Calculated properties

formula & space group & functional & bulk modulus [GPa] \\
\hline
orthorhombic ZrTa3Ni2 & Fmm2, No. 42 & r²SCAN & 201 \\